Simulation summary

formula & symmetry & case & functional & remark & result \\
\hline
α-quartz SiO2 & - & Cu dopant on a Si site, net magnetization 4 μB (q = +1), 3 μB (q = 0) & HISS & the same atoms are lower as another defect; a lower electronic state was found; the carrier changes its orbital on the way; such barriers missed their lab check, and real ones can be far lower & Marcus capture barrier (hole capture at charge 0) 0.02 eV \\
4H-SiC & - & Ag interstitial, μ_tot(q = +2) = 1 μB, μ_tot(q = +1) = 0 μB, q = +1 in a metastable atomic configuration & DFT-HSE06 & such barriers missed their lab check, and real ones can be far lower & Marcus capture barrier (hole capture at charge +1) 0.06 eV \\
zinc blende SiGe & - & C-vacancy pair (C_Si–V_Si), ordered alloy, total magnetic moment 1 μB for q = -1 and 0 μB for q = -2 & HISS & the spin is unsure; the same atoms are lower as another defect; a lower electronic state was found; a real capture probably passes through an excited state; such barriers missed their lab check, and real ones can be far lower & Marcus capture barrier (electron capture at charge -1) 0.00 eV; Marcus capture barrier (hole capture at charge -2) 0.69 eV \\
c-Si & - & Pt-H pair (Pt_Si–H_i), net magnetization 0 μB (q = +1), 1 μB (q = 0) & DD-r2SCAN & such barriers missed their lab check, and real ones can be far lower & Marcus capture barrier (electron capture at charge +1) 0.85 eV \\
wurtzite GaN & P63mc, no. 186 & As-H pair (As_N–H_i), μ_tot(q = 0) = 1 μB, μ_tot(q = -1) = 0 μB, q = 0 in a metastable atomic configuration & HISS & one charge is never the lowest (negative U); other motions may carry the capture; the carrier moves to other atoms on the way, and a lower barrier may exist; such barriers missed their lab check, and real ones can be far lower & Marcus capture barrier (hole capture at charge -1) 0.38 eV \\
beta-Si3N4 & P63/m & Cr on Si's site, net spin 2 μB at charge 0 and 3 μB at charge -1 & DFT-HSE06 & such barriers missed their lab check, and real ones can be far lower & Marcus capture barrier (electron capture at charge 0) 1.58 eV; Marcus capture barrier (hole capture at charge -1) 0.81 eV \\
diamond-cubic Ge & - & vacancy-F pair (V_Ge–F_i), net magnetization 1 μB (q = 0), 2 μB (q = -1) & DFT-r2SCAN & the spin is unsure; depends on the cell's size; such barriers missed their lab check, and real ones can be far lower & Marcus capture barrier (electron capture at charge 0) 0.31 eV \\
α-Al2O3 & - & Ru interstitial, net magnetization 0 μB (q = +2), 1 μB (q = +1) & DFT-r2SCAN & such barriers missed their lab check, and real ones can be far lower & Marcus capture barrier (electron capture at charge +2) 0.12 eV; classical capture barrier from the configuration-coordinate curves (hole capture at charge +1) 1.50 eV; Marcus capture barrier (hole capture at charge +1) 1.25 eV \\
monoclinic HfO2 & - & Tc dopant on a Hf site, net magnetization 2 μB (q = +1), 3 μB (q = 0) & DFT-HSE06 & the host also self-traps holes; such barriers missed their lab check, and real ones can be far lower & Marcus capture barrier (hole capture at charge 0) 0.04 eV \\
beta-Ga2O3 & - & Te dopant on an O site, O site with 4 Ga ligands, mean bond length 2.01 Å, net spin moment 0 μB when the charge is +6 and 1 μB when it is +5, metastable geometry at charge +5 & HISS & it has rearranged away from the named sites; the same atoms are lower as another defect; one charge is never the lowest (negative U); an unsure charge correction; one vibration describes it poorly; from an extrapolated curve; such barriers missed their lab check, and real ones can be far lower & Marcus capture barrier (electron capture at charge +6) 0.07 eV \\
InGaZnO4 & P2/m, no. 10 & Li-H pair (Li_Zn–H_i), ordered-cation model, N↑ − N↓ equivalent to 1 μB at q = +1 and 0 μB at q = 0 & DFT-HSE06 & from an extrapolated curve; such barriers missed their lab check, and real ones can be far lower & Marcus capture barrier (electron capture at charge +1) 0.87 eV; classical capture barrier from the configuration-coordinate curves (hole capture at charge 0) 0.15 eV; Marcus capture barrier (hole capture at charge 0) 0.17 eV \\
HfZrO4 & Pc, no. 7 & Zr vacancy, μ_tot(q = -2) = 0 μB, μ_tot(q = -3) = 1 μB, q = -3 in a metastable atomic configuration & HISS & a lower electronic state was found; one charge is never the lowest (negative U); one vibration describes it poorly; the host also self-traps holes; from an extrapolated curve; such barriers missed their lab check, and real ones can be far lower & Marcus capture barrier (hole capture at charge -3) 0.15 eV \\